compound, system, method, remark, energy relative to the polar o-phase (Pca2_1) film [meV per formula unit]
"Ce:HfO2 in the antipolar Pbca phase, 12.5 cation% Ce", "film constrained in plane to the (001) net of the polar phase, biaxially strained by 0%, own lowest-energy orientation, alloy modeled by one Hf28Ce4O64 SQS", HSE06 on r2SCAN+rVV10 geometries, not checked against measurements, -3.4
antipolar o-HfO2 (Pbca) with 6.25% Sc cation substitution compensated by 1.56% vacancies on the O sublattice, "film constrained in plane to the (111) net of the polar phase, biaxially strained by +2%, own lowest-energy orientation, alloy modeled by one Hf30Sc2O63 SQS", r2SCAN+rVV10, not checked against measurements, -1.6